1. CaPd2GeSi in P4/nmm, tetragonal, neutral vacancy on the Ca sublattice (V_Ca), supercell of 30 atoms: r²SCAN average outward movement of the atoms coordinating the defect site -0.018 Å, max. displacement of host atoms 0.042 Å
2. Mg6Ga5N in R-3c, rhombohedral, neutral vacancy on the Ga sublattice (V_Ga) (10-fold site), supercell of 24 atoms: r²SCAN average outward movement of the atoms coordinating the defect site -0.082 Å, max. displacement of host atoms 0.258 Å
3. MgCoNi2N in P4/mmm, tetragonal, neutral vacancy on the N sublattice (V_N), supercell of 30 atoms: r²SCAN average outward movement of the atoms coordinating the defect site -0.064 Å, max. displacement of host atoms 0.088 Å
4. ZrMoN2 in R-3, rhombohedral, neutral Mo antisite on the Zr site (Mo_Zr) (site 2 of 2), supercell of 48 atoms: PBEsol average outward movement of the atoms coordinating the defect site -0.043 Å, max. displacement of host atoms 0.077 Å
5. Mg3Y3PtCuAl in P3, neutral Al-on-Mg antisite, 27-atom cell: r²SCAN average outward movement of the atoms coordinating the defect site -0.057 Å, max. displacement of host atoms 0.189 Å
6. Mo5RuIrAl in Pmm2, neutral Ir vacancy, 32-atom cell: r²SCAN average outward movement of the atoms coordinating the defect site -0.046 Å, max. displacement of host atoms 0.056 Å
7. Au8AgIn2 in Immm, neutral Au vacancy (12-fold site), 33-atom cell: r²SCAN average outward movement of the atoms coordinating the defect site -0.062 Å, max. displacement of host atoms 0.160 Å
8. SrMg4Zn in Pmma, orthorhombic, neutral Mg antisite on the Sr site (Mg_Sr), supercell of 48 atoms: r²SCAN average outward movement of the atoms coordinating the defect site -0.087 Å, max. displacement of host atoms 0.167 Å
9. TaWS4 in P-6m2, neutral S vacancy (next to 3 W), 24-atom cell: r²SCAN+D3(BJ) average outward movement of the atoms coordinating the defect site -0.032 Å, max. displacement of host atoms 0.036 Å
10. HfPt3Se5Te3 in P3m1, neutral Te vacancy (site 2 of 3), 36-atom cell: r²SCAN+D3(BJ) average outward movement of the atoms coordinating the defect site 0.253 Å, max. displacement of host atoms 0.281 Å
11. Hf4S5Se2Te in Cm, monoclinic, neutral vacancy on the S sublattice (V_S) (site 2 of 5), supercell of 24 atoms: r²SCAN+D3(BJ) average outward movement of the atoms coordinating the defect site 0.021 Å, max. displacement of host atoms 0.045 Å
12. Ti2RuPt5 in Pbam, neutral Ti-on-Pt antisite (site 3 of 3), 32-atom cell: r²SCAN average outward movement of the atoms coordinating the defect site 0.000 Å, max. displacement of host atoms 0.154 Å
13. Pt3Cu5 in Cmmm, orthorhombic, neutral Cu antisite on the Pt site (Cu_Pt) (next to 8 Cu and 4 Pt), supercell of 32 atoms: r²SCAN average outward movement of the atoms coordinating the defect site -0.040 Å, max. displacement of host atoms 0.059 Å
14. AgSnBi in F-43m, cubic, neutral Sn antisite on the Ag site (Sn_Ag), supercell of 24 atoms: r²SCAN average outward movement of the atoms coordinating the defect site 0.121 Å, max. displacement of host atoms 0.151 Å
15. Al7As4Sb3 in Cm, monoclinic, neutral As antisite on the Sb site (As_Sb) (site 3 of 3), supercell of 28 atoms: HSE06 average outward movement of the atoms coordinating the defect site -0.138 Å, max. displacement of host atoms 0.157 Å
16. GeSi4 in I41/a, neutral Ge vacancy, 40-atom cell: r²SCAN average outward movement of the atoms coordinating the defect site -0.202 Å, max. displacement of host atoms 0.228 Å